DFT results

formula  space group  system  method  remark  result
Cm2PoS2  P-3m1, trigonal  -  r2SCAN+rVV10  -  electron mass (in the ab plane) 1.3 m_e; electron mass (along c) 1.6 m_e
TiNbMo6  Amm2, orthorhombic  -  r2SCAN meta-GGA  metallic, and in good metals electrons carry most of the heat  electronic thermal conductivity by Wiedemann Franz at 300 K 110 W/(m K); bulk over shear modulus 2.54; longitudinal sound speed 6.24 km/s; transverse sound speed 3.17 km/s; mean sound speed 3.55 km/s; Debye temperature 421 K; minimum lattice thermal conductivity 1.1 W/(m K)
C14H12CuN2O10  P-1, triclinic  -  r2SCAN+rVV10  -  site moments (Cu) 0.68 μB
Au5Zn4Sn  P4/mmm, tetragonal  119Sn Mössbauer spectrum  r2SCAN meta-GGA  -  isomer shift against CaSnO3 or SnO2 (Sn) 2.82 mm/s; quadrupole splitting (Sn) -0.14 mm/s; field gradient Vzz (Sn) 1.66 ×10²¹ V/m²; field gradient's asymmetry (Sn) 0.00